First-principles data

Ga-Zn-O in the amorphous phase (Ga:Zn at. ratio 5:1), O atom (bonded to 1 Ga and 2 Zn; to 2 Ga and 2 Zn without the defect; 2.28 Å from the defect) at an O vacancy (charge 0; the missing O was bonded to 2 Ga and 1 Zn; nearest metals Ga at 1.2 Å, Ga at 1.6 Å, Zn at 2.5 Å, Ga at 3.1 Å and Ga at 3.3 Å)
functional: r2SCAN meta-GGA
remark: such values missed their lab check; a learned potential made the glass
C_Q (e²qQ/h) of ¹⁷O: 3.93 MHz
asymmetry parameter of the nuclear quadrupole interaction: 0.27

amorphous In-Ga oxide (In:Ga = 2:1), O atom (bonded to 3 In and 1 Ga; to 2 In and 1 Ga without the defect; 3.31 Å from the defect) at an O vacancy holding one H (charge -1; as H on metal; the missing O was bonded to 2 In and 1 Ga; nearest metals In at 1.9 Å, In at 2.0 Å, Ga at 2.8 Å, In at 3.4 Å and In at 3.4 Å)
functional: HSE06 on r²SCAN geometries
remark: such values missed their lab check; a learned potential made the glass; it may ionize in a larger cell; metals trap two of the electrons, and in HSE06 such forms are almost never as stable as charge +1; includes a lasting rearrangement of the glass
C_Q (e²qQ/h) of ¹⁷O: -4.69 MHz

Ga-Zn-O in the amorphous phase (Ga:Zn at. ratio 2:1), O atom (bonded to 2 Ga and 1 Zn; 3.24 Å from the defect) at an O vacancy with one H 3.6 Å away (charge -1; as H on metal; the missing O was bonded to 2 Ga and 1 Zn; the metals nearest to the vacant site are Ga at 1.5 Å, Ga at 1.6 Å, Zn at 2.1 Å, Ga at 3.2 Å and Ga at 3.2 Å)
functional: r2SCAN meta-GGA
remark: such values missed their lab check; a learned potential made the glass; metals trap two of the electrons; includes a lasting rearrangement of the glass
C_Q (e²qQ/h) of ¹⁷O: 5.34 MHz
asymmetry parameter of the nuclear quadrupole interaction: 0.17

In-Zn-O in the amorphous phase (In:Zn at. ratio 2:1), O atom (bonded to 1 In and 3 Zn; to 2 In and 3 Zn without the defect; 3.33 Å from the defect) at an O vacancy holding two H (charge 0; as two H on metals; the missing O was bonded to 2 In and 2 Zn; nearest metals Zn at 2.1 Å, In at 2.3 Å, In at 2.5 Å, In at 3.0 Å and Zn at 3.3 Å)
functional: r2SCAN meta-GGA
remark: such values missed their lab check; a learned potential made the glass; includes a lasting rearrangement of the glass
C_Q (e²qQ/h) of ¹⁷O: 2.08 MHz
asymmetry parameter of the nuclear quadrupole interaction: 0.48

a-InGaZnO (In:Ga:Zn = 2:3:1), O atom (bonded to 1 In, 1 Ga and 1 Zn at 1.94 to 2.14 Å), sample 4, generated by quenching, no defect introduced
functional: HSE06 on r²SCAN geometries
remark: such values missed their lab check; a learned potential made the glass
C_Q (e²qQ/h) of ¹⁷O: 4.73 MHz

amorphous In-Ga oxide (In:Ga = 1:5), O atom (bonded to 3 Ga; 2.66 Å from the defect) at an O vacancy holding one H (charge -1; as H on metal; the missing O was bonded to 1 In and 2 Ga; nearest metals Ga at 1.4 Å, Ga at 1.6 Å, In at 2.4 Å, Ga at 2.8 Å and Ga at 3.4 Å)
functional: HSE06 on r²SCAN geometries
remark: such values missed their lab check; a learned potential made the glass; metals trap two of the electrons, and in HSE06 such forms are almost never as stable as charge +1
C_Q (e²qQ/h) of ¹⁷O: 5.77 MHz

amorphous In-Ga-Zn oxide (In:Ga:Zn = 3:2:1), O atom (bonded to 3 In; 2.54 Å from the defect) at an O vacancy holding two H (charge 0; as two H on metals; the missing O was bonded to 1 In, 1 Ga and 1 Zn; nearest metals Ga at 1.8 Å, Zn at 1.9 Å, In at 2.2 Å, Ga at 3.2 Å and Ga at 3.5 Å)
functional: LAK on r²SCAN geometries
remark: such values missed their lab check; a learned potential made the glass
C_Q (e²qQ/h) of ¹⁷O: 5.32 MHz

a-InGaZnO (In:Ga:Zn = 2:1:1), O atom (bonded to 2 In, 1 Ga and 1 Zn at 1.95 to 2.30 Å) (the lower in coupling of 2 such), sample 8, generated by quenching, no defect introduced
functional: r2SCAN meta-GGA
remark: such values missed their lab check; a learned potential made the glass; the sign means little, as η is near 1
C_Q (e²qQ/h) of ¹⁷O: -1.98 MHz
asymmetry parameter of the nuclear quadrupole interaction: 0.91

amorphous Ga-Zn oxide (Ga:Zn = 1:1), O atom (bonded to 2 Ga and 1 Zn at 1.84 to 1.96 Å), defect-free, quenched sample 6
functional: HSE06 on r²SCAN geometries
remark: such values missed their lab check; a learned potential made the glass
C_Q (e²qQ/h) of ¹⁷O: 4.81 MHz

In-Ga-O in the amorphous phase (In:Ga at. ratio 1:2), O atom (bonded to 2 In and 2 Ga; to 1 In and 2 Ga without the defect; 2.38 Å from the defect) at interstitial H (charge -1; as H on metal; nearest metals Ga at 1.6 Å, In at 2.1 Å, Ga at 2.8 Å, Ga at 2.8 Å and Ga at 2.8 Å)
functional: HSE06 on r²SCAN geometries
remark: such values missed their lab check; a learned potential made the glass; usually not the lowest form at this charge
C_Q (e²qQ/h) of ¹⁷O: 4.44 MHz

a-InGaZnO (In:Ga:Zn = 1:4:1), O atom (bonded to 2 Ga and 1 Zn; to 2 Ga and 2 Zn without the defect; 2.70 Å from the defect) at interstitial H (charge -1; as H on metal; nearest metals In at 1.9 Å, Ga at 1.9 Å, Zn at 2.6 Å, Ga at 2.8 Å and Zn at 3.1 Å)
functional: LAK on r²SCAN geometries
remark: such values missed their lab check; a learned potential made the glass; usually not the lowest form at this charge; includes a lasting rearrangement of the glass
C_Q (e²qQ/h) of ¹⁷O: 5.01 MHz